According to PBEsol, MgCdZn₃S₅ [R3m] has an a-axis lattice constant of 3.885 Å, a cell length c of 48.08 Å, a mass density of 3.910 g cm⁻³ and a ⟨dNN⟩ of 2.351 Å.

According to PBEsol, Ga₄P₂AsSb [Cm] has a speed of sound (shear waves, polycrystal) of 2.971 km/s and a Debye temperature (elastic) of 346.9 K.